First-principles data

- In4B2AsP5 in Cm: DFT (PBEsol) formation energy -0.07 eV/atom
- PdCo in P-6m2, (11-20) surface, 4.0 Å film: DFT (PBEsol) density of states within about 0.2 eV of the Fermi level 1.385 states/eV per atom, spin polarisation near the Fermi level -77.22 %, largest spin moment on one atom 2.038 μB
- Nb2N (niobium subnitride) in P-3m1, substitutional tungsten on the niobium site, 1 in 18: RPBE density of states within about 0.4 eV of the Fermi level 0.469 states/eV per atom
- Sn2ZnNi in P-3m1, (10-10) surface, 10.8 Å film: DFT (PBEsol) work function 4.39 eV
- YScInN3, (110) film, about 10 Å thick, with La for the outermost Y: LAK ionization potential 3.03 eV
- SnSi3Ge4 in Pmm2, As substituting for Ge (next to 2 Si and 2 Sn), 25% As: DFT (r2SCAN) theoretical gap between filled and empty levels 0.000 eV
- AgMg in R-3m: EAM (force field) (remark: doubtful: it relaxed to a cell whose proportions differ from the given one's by over 8%) shear modulus (Hill average) 19.47 GPa, Young's modulus (Hill average) 53.06 GPa, elastic constant C11 104.5 GPa, elastic constant C12 53.15 GPa, elastic constant C13 39.50 GPa, elastic constant C33 106.6 GPa
- rock-salt zinc monoxide, (001) surface, 10.8 Å film: DFT (PBE) surface energy 0.59 J/m2